DFT results

| formula | symmetry | system | theory | remark | result |
|---|---|---|---|---|---|
| beta-Ga2O3 | #12 | N incorporated on the O sublattice, charge 0, spin 1/2, on the O site with 3 Ga at a mean 1.87 Å, about Cs symmetry, nucleus: O with 3 Ga at 1.84 to 1.95 Å, 2.95 Å from the atom with the most spin | r2SCAN on HSE06 geometries | in a test radical the isotropic part was over 25% off the all-electron value | isotropic ¹⁷O hyperfine coupling a -5.67 MHz; axial ¹⁷O hyperfine coupling b (A∥ = a + 2b) -5.13 MHz |
| B4 ZnO | - | F–N complex (F_O–N_O), charge +1, spin 1/2, about Cs symmetry, nucleus: O with 4 Zn at 1.92 to 1.99 Å, 3.24 Å from the atom with the most spin, mean of 2 alike | r2SCAN on HSE06 geometries | in a test radical the isotropic part was over 25% off the all-electron value | isotropic ¹⁷O hyperfine coupling a -1.87 MHz; axial ¹⁷O hyperfine coupling b (A∥ = a + 2b) -2.94 MHz |
| sapphire (Al2O3) | - | H–O complex (H_i–O_i), charge 0, spin 1/2, about C1 symmetry, nucleus: O with 1 H at 1.00 Å and 2 Al at 1.82 to 1.95 Å, part of the defect, 1.86 Å from the atom with the most spin | PBEsol on HSE06 geometries | this charge is never the stable one | isotropic ¹⁷O hyperfine coupling a -67.7 MHz; axial ¹⁷O hyperfine coupling b (A∥ = a + 2b) -65.0 MHz; quadrupole coupling eQVzz/h of ¹⁷O -2.81 MHz; net spin on the atom (in its Voronoi cell) 0.344 electrons |
| baddeleyite-type HfO2 | - | N–N complex (N_i–N_i), charge -1, spin 1/2, about Ci symmetry, nucleus: O with 3 Hf at 2.03 to 2.22 Å and 1 N at 2.18 Å, 2.18 Å from the atom with the most spin, mean of 2 alike | DD-PBE0 on HSE06 geometries | - | isotropic ¹⁷O hyperfine coupling a 1.78 MHz; axial ¹⁷O hyperfine coupling b (A∥ = a + 2b) 0.17 MHz; quadrupole coupling eQVzz/h of ¹⁷O 1.87 MHz; net spin on the atom (in its Voronoi cell) -0.002 electrons |